formula	system	method	remark	core-level C 1s binding-energy shift (relative to C bonded to H and 2 C in gaseous SiPh(OMe)3, a mean over 2 such atoms) [eV]
amorphous SiO2 with a surface OH density of 4.1 nm⁻²	C atom (in C8H11O2Si; bonded to H and 2 C; one of 5 alike) of the adsorbed product of the step O-H* + SiPh(OMe)3 → O-SiPh(OMe)2* + MeOH, adsorption density 0.69 nm⁻²	PBEsol ΔSCF on r²SCAN+rVV10 geometries	not checked against measurements; one small patch, and a learned potential made the glass; the surface is metastable, as it has a lower form; the product may have lower forms	-0.37